{"compound": "Rb2CdZn2O4", "space_group": "C2/m, monoclinic", "method": "HSE06", "mean interatomic distance between rubidium and its 14 nearest neighbouring atoms [angstrom]": 3.223}